Formula & Space group & System & Method & Remark & Result \\
\hline
ordered Mg0.75Zn0.25O & Pm-3m, #221 & calculated at 600 K & r²SCAN & - & cubic forces at classical thermal displacements percent of harmonic 18; four phonon percent of heat carrying phonons scattering 19; tunnelling percent of conductivity 8 \\
LiFeAs (lithium iron arsenide) & P4/nmm, #129 & - & r²SCAN & - & magnetic moment 0.00 μB/atom \\
ZnSeF & C2, #5 & - & r²SCAN & - & vibrational free energy (50 K) 35 meV/atom; vibrational free energy (100 K) 30 meV/atom; vibrational free energy (200 K) 10 meV/atom; vibrational free energy (298 K) -21 meV/atom; vibrational free energy (600 K) -157 meV/atom; vibrational free energy (1000 K) -396 meV/atom \\
NiFeGaO4 & Imma & - & r2SCAN+U & - & rms displacement at 298 K (Ni, a) 0.061 Å; rms displacement at 298 K (Ni, b) 0.063 Å; rms displacement at 298 K (Ni, c) 0.061 Å; rms displacement at 298 K (Fe, a) 0.062 Å; rms displacement at 298 K (Fe, b) 0.062 Å; rms displacement at 298 K (Fe, c) 0.061 Å \\
WOCl4 & I4 & electrons & HSE06 + SOC & - & Seebeck coefficient at 600 K (doping 1e+18 per cm³) -719 μV/K; Seebeck coefficient at 600 K (doping 1e+19 per cm³) -520 μV/K; Seebeck coefficient at 600 K (doping 1e+20 per cm³) -324 μV/K; Seebeck coefficient at 600 K (doping 1e+21 per cm³) -141 μV/K \\
BeS (beryllium sulphide) & P6_3mc, #186 & - & r²SCAN & signs depend on the cell's orientation & electrons' part of the Pockels coefficient (r33) -0.53 pm/V; electrons' part of the Pockels coefficient (r13) 0.24 pm/V; electrons' part of the Pockels coefficient (r51) 0.24 pm/V \\
HfS3 (hafnium trisulfide) & P2_1/m, #11 & - & r2SCAN+rVV10 and r2SCAN & - & strongest infrared line 210 cm-1; strongest infrared line's intensity 399 km/mol; total infrared intensity 805 km/mol; highest polar longitudinal frequency 531 cm-1 \\
Ba2VN3 & Cmce, #64 & calculated at 600 K & r²SCAN & - & lattice thermal conductivity within one 100 nm grain (a) 1.7 W/(m K); lattice thermal conductivity within one 100 nm grain (b) 0.73 W/(m K); lattice thermal conductivity within one 100 nm grain (c) 1.1 W/(m K) \\
cubanite (CuFe2S3) & - & calculated at 300 K & r²SCAN & - & median free path (heat carriers) 110 nm; median speed (heat carriers) 2.3 km/s; median lifetime (heat carriers) 41 ps \\
ordered GeSe0.75S0.25 & P-1, #2 & calculated at 600 K & r2SCAN+rVV10 & - & median free path (heat carriers) 17 nm; median speed (heat carriers) 1.8 km/s; median lifetime (heat carriers) 8.2 ps \\
Na2PdH2 & I4/mmm, #139 & - & HSE06 + SOC & - & undoped Seebeck coefficient with scattering by density of states (300 K) -9 μV/K; undoped Seebeck coefficient with scattering by density of states (600 K) -20 μV/K; undoped Seebeck coefficient with scattering by density of states (900 K) -26 μV/K \\
TaO(PO4) (tantalum oxyphosphate) & Pnma, #62 & electron carriers & HSE06 + SOC & - & Seebeck coefficient at 900 K (doping 1e+18 per cm³) -732 μV/K; Seebeck coefficient at 900 K (doping 1e+19 per cm³) -533 μV/K; Seebeck coefficient at 900 K (doping 1e+20 per cm³) -334 μV/K; Seebeck coefficient at 900 K (doping 1e+21 per cm³) -128 μV/K \\